compound, system, theory, remark, initial-state C 1s binding-energy shift from the perfect crystal (one atom 3.0 Å from the defect's centre) [eV], "initial-state Si 2p binding-energy shift from the perfect crystal (one atom 3.1 Å from the defect's centre, the lower in value of 2 sorts there) [eV]", "initial-state Si 2p binding-energy shift from the perfect crystal (one atom 3.1 Å from the defect's centre, the higher in value of 2 sorts there) [eV]", initial-state C 1s binding-energy shift from the perfect crystal (mean over 2 atoms 3.3 Å from the defect's centre) [eV], initial-state Si 2p binding-energy shift from the perfect crystal (mean over 2 atoms 3.4 Å from the defect's centre) [eV], initial-state Si 2p binding-energy shift from the perfect crystal (one atom 4.0 Å from the defect's centre) [eV]
4H-silicon carbide, "germanium–fluorine defect pair (Ge_Si–F_i), 4H phase, q = -1, Si lattice site with 4 Si–C distances of 1.88–1.89 Å", r2SCAN meta-GGA, such values missed their lab check, -0.18, -0.52, -0.19, -0.81, -0.58, -0.31